As4O8 in C2/c, No. 15 by r2SCAN+rVV10 -> shear modulus G 13 GPa, modulus of elasticity 32 GPa
Sc6Ta3C6S2Br in P-3m1, No. 164 by a calculation of the electrons' pair interaction (RPA screening on LDA's bands) -> screened Coulomb parameter N(EF)⟨W⟩_FS 0.20
Pt2ZnGa in I4/mmm, No. 139 by DFT (r2SCAN) -> calculated energy gap 0.00 eV
Hf12O23 in P1, No. 1 by DFT (r2SCAN) -> ΔEf -3.70 eV/atom